| compound | symmetry | theory | width of the energy window where the principal components of Re ε differ in sign [eV] | metric chroma (C*) | lightness index L* | colour coordinate a* | b* | smallest principal value of ħω_p [eV] |
|---|---|---|---|---|---|---|---|---|
| SrAu<sub>2</sub>Ga<sub>2</sub> | P4/nmm | r²SCAN | 0.00 | 2 | 87 | -1 | 2 | 3.75 |
| BaTe<sub>6</sub> | P4/mmm | r2SCAN+rVV10 | 1.41 | 1 | 85 | -1 | -1 | 0.38 |
| BaZn13 | Fm-3c | r²SCAN | 0.00 | 3 | 86 | 1 | -2 | 3.56 |
| In<sub>3</sub>TaF<sub>6</sub> | P-31m | r2SCAN+rVV10 | 4.54 | 1 | 84 | 0.00 | 1 | 1.06 |
| BaPtP | P2<sub>1</sub>3 | r²SCAN | 0.00 | 3 | 70 | -3 | 0.00 | 1.69 |
| BiNbSe<sub>2</sub> | P-6m2 | r2SCAN+rVV10 | 0.51 | 7 | 69 | 3 | -7 | 1.49 |
| Hf2Zr2C3Cl2 | P-3m1 | r2SCAN+rVV10 | 0.10 | 6 | 59 | 1 | 6 | 0.63 |
| LuPt | Pnma | r²SCAN | 0.00 | 5 | 73 | 5 | -2 | 3.48 |
| BaBi<sub>2</sub>Sb | P4/mmm | r²SCAN | 0.00 | 6 | 88 | 1 | 6 | 6.14 |
| K<sub>4</sub>Li<sub>5</sub>Au | I4/mmm | r²SCAN | 0.00 | 3 | 90 | 1 | 2 | 3.39 |
| CaInAl | Pnma | r²SCAN | 0.00 | 3 | 82 | -2 | -2 | 2.61 |
| Mg5HgGa3Al | R3m | r²SCAN | 0.00 | 8 | 89 | 8 | 1 | 8.50 |
| ScSn<sub>3</sub> | Cmcm | r²SCAN | 0.00 | 4 | 85 | 2 | 3 | 3.47 |
| Bi<sub>2</sub>Ti<sub>2</sub>S<sub>5</sub> | P-6m2 | r2SCAN+D4 | 0.40 | 4 | 77 | -4 | 2 | 0.85 |
| NaPo6Te2 | R-3 | r²SCAN | 0.00 | 2 | 90 | 0.00 | 2 | 3.68 |
| BaPt5 | P6/mmm | r²SCAN | 0.00 | 1 | 83 | -1 | -1 | 4.08 |
| Rb<sub>2</sub>Au<sub>3</sub>Tl | Pmma | r²SCAN | 0.00 | 3 | 78 | 0.00 | 3 | 1.47 |
| Ti2InN | P63/mmc | r2SCAN+rVV10 | 0.00 | 5 | 78 | -3 | 4 | 3.39 |
| LiRhSn<sub>4</sub> | I4/mcm | r²SCAN | 0.00 | 2 | 82 | 1 | 1 | 2.31 |
| BaPd2Cd2 | I4/mmm | r²SCAN | 0.00 | 4 | 79 | -3 | 3 | 3.48 |
| SrMg<sub>3</sub>P | Pm-3m | r²SCAN | 0.00 | 10 | 84 | 0.00 | 10 | 3.66 |
| LuMo<sub>6</sub>Se<sub>8</sub> Chevrel phase | - | r²SCAN | 0.00 | 4 | 73 | 2 | 3 | 0.84 |
| CaPd<sub>2</sub>Ge<sub>2</sub> | I4/mmm | r²SCAN | 0.00 | 19 | 78 | 1 | 19 | 5.29 |
| CaCu2CdZn2 | Cmmm | r²SCAN | 0.00 | 18 | 88 | -1 | 18 | 5.65 |